## AgGaTe2 [I-42d], at 1 GPa
MS0 results
calculated band gap Eg: 0.49 eV
measured: AgGaTe2 (chalcopyrite, I-42d) at ambient pressure: band gap 1.32 eV (298 K, direct)